* gaseous tungsten hexafluoride (WF6), W atom (bonded to 6 F), isolated molecule: r2SCAN+rVV10 bond length W-F 1.84 Å